Simulation summary

Within DD-r2SCAN, substitutional phosphorus on the silicon site neighboring substitutional gallium on the silicon site in alpha-quartz silicon dioxide (most stable configuration of each charge state) (remark: not checked against measurements) is found to have a relaxation volume of the defect with charge +1, electron chemical potential at the VBM of -0.9 Å3 and a trace of the relaxation volume tensor for q = +1, E_F at the CBM of 19.7 Å3. monoclinic (P21/c) HfO2 where Y and Gd occupy 6.25% and 6.25% of the cation sites and compensating vacancies occupy 3.12% of the O sites (unstressed, disorder represented by a single Hf28Y2Gd2O62 quasirandom cell) was studied in HSE06 on r2SCAN+rVV10 geometries (remark: not checked against measurements; 4f levels left out), where its computed bandgap (counting any defect levels) equals 5.30 eV. Within rev-vdW-DF2, the reaction HfCpCl3* + SiI3* → HfCpCl2* + SiClI3* on Si-terminated HfSi(210) (axes b < c < a) (remark: this method puts whole depositions too far uphill; an adsorbate has partly split; a pose with a barely broken bond is lower) is found to have a reaction energy for separately adsorbed reactants and products of 0.33 eV. The metal atom (of those within 4 Å) whose 1s level changes most at an O vacancy (charge +2) in amorphous GaZnO_x (Ga/Zn = 2/1) was studied in LAK on r2SCAN geometries (remark: such values missed their lab check; a learned potential made the glass; some sites include a lasting rearrangement of the glass), where its ⁶⁷Zn QCC magnitude (C_Q), avg. of 12 sites where the metal is Zn equals 41.4 MHz, its ⁶⁷Zn C_Q magnitude (min of 12 Zn sites) equals 20.7 MHz, its max abs(C_Q) of ⁶⁷Zn over 12 sites where the atom is Zn equals 58.6 MHz, its 1σ variation over 12 Zn sites in the unsigned ⁶⁷Zn NMR quadrupolar coupling C_Q equals 14.0 MHz, its ⁶⁷Zn quadrupole coupling constant magnitude C_Q averaged over the 7 sites where the ⁶⁷Zn bonds to 3 O equals 52.1 MHz and its ⁶⁷Zn quadrupole coupling constant magnitude C_Q averaged over the 4 sites where the ⁶⁷Zn bonds to 4 O equals 26.5 MHz. Within HSE06 on r2SCAN geometries, a Ga atom (bonded to 4 O at 1.81 to 1.89 Å) in amorphous InGaO_x (In/Ga = 1/1) (quenched structure 5, no defects) (remark: such values missed their lab check; a learned potential made the glass) is found to have a ⁷¹Ga C_Q of 22.0 MHz. Within r2SCAN+rVV10, a W atom (in Cl4W; bonded to 4 Cl, and to 2 Si and 2 Ti of the surface) of reacted WCl5 (split into Cl4W (on Si and Ti) and Cl (on Ti)) on bare C54-TiSi2(001) (coverage 0.64 per nm²) (remark: the thin slab distorts; the surface is metastable, as it has a lower form; other products may be lower) is found to have a minimum W–Cl bond length of 2.40 Å, a W-Cl bond length (max) of 2.50 Å, a min. W-Si bond length (to surface) of 2.45 Å, a longest adsorbate–surface W–Si bond of 2.46 Å, a tungsten–titanium bond distance to the surface of 3.05 Å and a height along the surface normal, measured from the adsorbate-free slab's topmost heavy atom of 1.9 Å. Interstitial fluorine neighboring substitutional niobium on the hafnium site in monoclinic hafnium dioxide (charge -1, spin 1/2, about C1 symmetry, nucleus: O with 2 Hf at 2.04 to 2.05 Å and 1 Nb at 2.09 Å, 2.09 Å from the atom with the most spin) was studied in r2SCAN on HSE06 geometries (remark: in a test radical the isotropic part was over 25% off the all-electron value), where its ¹⁷O isotropic hyperfine coupling constant equals -1.84 MHz and its electron–nuclear dipolar coupling constant T for ¹⁷O (A∥ = A_iso + 2T) equals -3.54 MHz. Si3Ge:Se (P-4m2, [Se] = 7.5×10²⁰ cm⁻³, 6.25% of Ge sites) (neutral dopants arranged periodically in an ordered alloy, fixed undoped r2SCAN cell, without spin-orbit interaction) was studied in HSE06 on r2SCAN geometries (remark: not checked against measurements; its carriers are neither clearly free nor bound), where its shift of the valence band maximum on doping, referenced to the host atomic cores equals -0.096 eV, its retained spectral weight at the valence band maximum (VBM) equals 97 % and its Se-projected weight of the valence-band edge equals 1.9 %. Within r2SCAN+rVV10, monolayer MoTe2 with an adsorbed Bi_4 cluster (unreacted with the surface) (remark: this method missed its lab check) is found to have a total energy difference, heaped or upright configuration minus flat-lying configuration of -1.40 eV. the scission of the germanium–oxygen bond in GeF3-OSiH3 (a molecular model for the oxide of SiGe) by HCl in water (associative reaction path, 1 M etchant as a preformed complex, 3 added explicit waters) was studied in ωB97M-V/C-PCM//B3LYP-D4 (remark: this method missed its lab check), where its base-10 logarithm of the per-bond Eyring rate in s⁻¹ at 25 °C and a pre-associated etchant concentration of 1 mol L⁻¹ equals 5.2. A Ga atom (with a share of the trapped electrons; neighbours O at 1.86, 1.87 and 1.92 Å; nearest metal Ga at 2.62 Å; 1.56 Å from the defect) at an O vacancy (charge 0; the missing O was bonded to 3 Ga and 1 Zn; nearest metals Ga at 1.6 Å, Ga at 1.7 Å, Ga at 2.1 Å, Zn at 2.4 Å and Ga at 3.1 Å) in amorphous GaZnO_x (Ga/Zn = 1/2) was studied in DFT-r2SCAN (remark: such values missed their lab check; a learned potential made the glass), where its ⁷¹Ga C_Q equals -11.8 MHz and its electric field gradient asymmetry parameter equals 0.58. An O atom (bonded to 2 In and 1 Ga; 3.07 Å from the defect) at an O vacancy (charge 0; the missing O was bonded to 4 In; nearest metals In at 1.8 Å, In at 1.9 Å, In at 1.9 Å, In at 3.6 Å and In at 3.7 Å) in non-crystalline In–Ga–Zn oxide with [In]:[Ga]:[Zn] = 5:1:3 was studied in DFT-r2SCAN (remark: not checked against measurements; a learned potential made the glass; with the core hole its sign may differ), where its initial-state O 1s core-level binding energy shift relative to the O average in the defect-free film equals -0.29 eV and its O 1s binding energy shift in the initial-state approximation, relative to the same atom without the defect equals 0.15 eV. One HCl molecule in amorphous TiSi2O6 network (min.-energy site, 1 cell, d(center–nearest atom) = 2.46 Å in pristine glass, min. contact d(H···O) = 1.63 Å) was studied in rev-vdW-DF2 on r2SCAN+rVV10 geometries (remark: not checked against measurements; a learned potential made the glass; for the intact gas, which may also react with the glass), where its E_sol (vs. free gas, < 0 if bound) equals -0.19 eV. Within r2SCAN+rVV10, 4H-SiC(0001), with one H on each top Si atom, after replacing 12.2 H per nm² by Br (0.98 nm² cell) (remark: a rebuilt layer, which a real surface needn't reach; on the hexagonally stacked one of this polytype's two terraces) is found to have a mean Bader charge of added Br bonded to 1 Si of -0.70 e and a ⟨d(Br–Si)⟩ for added Br bonded to 1 Si of 2.175 Å. the transition state of the gas-phase abstraction Ir(Me-amd)(CO)2 + H → Ir(CH3NC(CH2)NCH3)(CO)2 + H2 (doublet path; Me-amd: N,N'-dimethylacetamidinate) was studied in ωB97X-D3(BJ), where its absolute value of the imaginary frequency equals 1508 cm-1, its net Hirshfeld charge on the first reactant moiety equals -0.01 e and its α minus β electron population on the first reactant's atoms equals 0.56. Within optB88-vdW//rev-vdW-DF2, the bond-breaking step H2O2* → OOH* + H* on chlorine-precovered rhodium (111), 6.0 Cl nm⁻² (supercell area of 1.01 nm²) (remark: the same calculation in rev-vdW-DF2 missed its lab check on clean surfaces' barriers; the clean surface's value is doubtful) is found to have a ΔE_a,app (covered − clean), with gas-phase reference states of 0.22 eV.